Q: What does DFT-r2SCAN give for CuPt$_{2}$Pd [R$\bar{3}$m]?
A: The CIE L* is 87, the a* (CIELAB colour) is 1, the b* is 5 and the CIE 1976 a,b chroma is 5.

Q: What does DFT-r2SCAN give for Sc$_{4}$NaF$_{12}$ [I4/mmm]?
A: The average Bader volume of Na is 8.5 Å3, the average Bader volume of Sc is 8.8 Å3 and the average Bader volume of F is 16.2 Å3.